DFT results

According to DFT (PBEsol), Ge_W at a ⟨100⟩-type edge dislocation in W (Im3̄m, cubic) (slip vector ⟨100⟩ on (011), line sense along ⟨011⟩, one defect per 8.9 Å of dislocation length) has a distance from Ge to its nearest atom (in the bulk) of 2.75 Å and a Löwdin charge of Ge (in the bulk) of -0.43 e.

According to DFT (r2SCAN), Ge_Si substitutional defect at a 90° Shockley partial with Si core in SiC (F4̄3m, cubic) (Burgers vector 1/6⟨112⟩, line along ⟨110⟩, glide plane (111), core structure: glide set, with the double-period reconstruction, one defect per 12.3 Å of line) has a distance from Ge to its nearest atom (in the bulk, charge 0) of 1.96 Å, a Löwdin charge of Ge (in the bulk, charge 0) of 0.88 e and a relaxation volume (in the bulk, charge 0) of 3.0 Å³.

According to DFT (r2SCAN), Ge_P substitutional defect at a 90° Shockley partial with P core in InP (F4̄3m, cubic) (Burgers vector 1/6⟨112⟩, line along ⟨110⟩, glide plane (111), core structure: glide set, with the double-period reconstruction, one defect per 16.7 Å of line) has a distance from Ge to its nearest atom (at the core, charge -1) of 2.38 Å, a Löwdin charge of Ge (at the core, charge -1) of -0.16 e, a distance of its best site from the core's centre (charge -1) of 0.7 Å and an excess Voronoi volume of its best site in the clean core (charge -1) of -4.6 %.